DFT results

| formula | space group | system | method | remark | result | measured |
|---|---|---|---|---|---|---|
| BeHgMgS3 | Imm2, No. 44 | biaxial ε∥ = -1.5%, (001) plane | PET-OMAD-S (machine-learned potential) | - | softest optical mode frequency at q = 0 (negative if unstable) 36.57 cm^-1 | - |
| Ta3Al5 | Fmm2 | - | OFR2 | - | V/N 16.4 Å³/atom | - |
| InScLaN3 | Imm2, No. 44 | - | LDA | doubtful: the gap is so narrow that the bands may be inverted | effective mass of electrons 0.22 m_e | - |
| AuRb2Cl | P4/mmm, No. 123 | - | WC | - | formation energy per atom -1.04 eV atom⁻¹ | - |
| K2InBiCl6 | R3 | - | rev-vdW-DF2 | - | calculated band-gap energy 2.43 eV | - |
| hexagonal GaN | - | biaxial ε∥ = +2%, (10-10) plane | PBE0 | - | calculated band-gap energy 3.56 eV | unstrained GaN (P63mc): band gap = 3.4 eV (bulk) |
| Hf4N3O | Cmmm, No. 65 | - | PBEsol | - | softest optical mode frequency at q = 0 (negative if unstable) 119.0 cm^-1; λ 0.862; electron mean free path at room temperature 4.068 nm | - |
| ZrSrP2O8 | P-3, No. 147 | - | HSE06 | without LO-TO splitting | top zone-centre optical mode 1234 cm^-1 | - |
| RhCaGeSi2 | I4mm, No. 107 | lattice parameters set to SrRhGeSi2 values | AM05 | - | calculated band-gap energy 0.00 eV | - |
| Rh3Zn | P63/mmc | - | LDA | - | V/N 13.2 Å³/atom | - |
| MoKCl6 | R-3, No. 148 | - | PBEsol | - | shear sound speed (polycrystalline) 1.087 km/s; Debye characteristic temperature from elastic data 120.0 K | - |
| Cu2HgSnSeS2Te | Cm | - | HSE06 | - | formation energy per atom -0.35 eV atom⁻¹ | - |